{"compound": "La2Ir3Ga", "space_group": "R-3m", "system": "Pt substituting for Ir, 1 in 12", "method": "r2SCAN", "a-axis length [angstrom]": 5.708, "cell length c [angstrom]": 12.27, "average bond length at the dopant site (12 nearest neighbors) [angstrom]": 2.996, "ΔV/V (per-atom volumes) [%]": 0.349}
{"compound": "Ag1 Al4 Ti3", "space_group": "P2/m", "system": "point defect v_Ti^0 (next to 8 Al and 4 Ti), 32-atom supercell, elemental reference states", "method": "r2SCAN", "formation energy E_f [eV]": 1.92}
{"compound": "AgCrP2S6", "space_group": "P2/c", "system": "Cd substituting for Ag, 1 in 4", "method": "TASK", "remark": "not the ground state", "net spin magnetic moment per cell [μB]": 13, "maximum atom-resolved spin moment [μB]": 3.452}
{"compound": "Mg3 N8 Si3 Y2", "space_group": "Pm", "system": "point defect v_Mg^0 (site 2 of 2), 32-atom supercell, elemental reference states", "method": "PBEsol", "formation energy E_f [eV]": 5.00}